Calculated properties

[SCAN+rVV10] Lu2In4C3At6 (C2/m) (remark: doubtful: it includes the strain energy of another functional's geometry): enthalpy of mixing ΔH_mix from the P-3m1 end members Lu2CAt2 and In2CAt2 = -8.966 meV/atom